DFT results

Cl4Nb in C2/m / r2SCAN+D4 / density 3.11 g/cm³ / energy above competing phases -15 meV/atom [expt.: density = 3.2 g/cm³ (monoclinic, 298 K)]
Mn2NaP2 in I4/mmm / DFT (r2SCAN) / largest atomic moment 3.41 μB / magnetisation 0.00 T / size of the spin polarisation at Fermi level 0.0 % / lead of parallel spins over the best other order -298 meV per magnetic atom